Calculated properties

[optB88-vdW//r2SCAN+rVV10] clean Ru(0001) surface, pentanenitrile adsorbed, 1.01 nm² supercell (remark: not checked against measurements): energy of molecular adsorption, with negative values meaning bound = -2.03 eV
[HSE06-D3(BJ)//r2SCAN+rVV10] dried amorphous SiO₂ surface exposing strained Si sites (free OH density 1.4 nm⁻²), MoCl5 adsorbed, 1.45 nm² supercell (remark: not checked against measurements; one patch of a glass that a learned potential made; the slab has a lower form): energy of molecular adsorption, with negative values meaning bound = -1.08 eV
[r2SCAN+rVV10] bare Mo(110), H2O adsorbed on a full inhibitor layer of butanal (bound by butanal → C4H7O* + ½ H2; 5.9 per nm²), 1.54 nm² cell (remark: this method missed its lab check on layers' densities and losses; the reference surface relaxed to a lower form): energy of molecular adsorption, with negative values meaning bound = -0.21 eV
[optB88-vdW//r2SCAN+rVV10] NH₂/NH-terminated amorphous Si₃N₄ (4.3 NH₂/nm², 4.3 NH/nm²), tricarbonyl(2,3-dimethylbutadiene)ruthenium adsorbed, 1.16 nm² supercell (remark: not checked against measurements; one patch of a glass that a learned potential made; the slab has a lower form): energy of molecular adsorption, with negative values meaning bound = -0.92 eV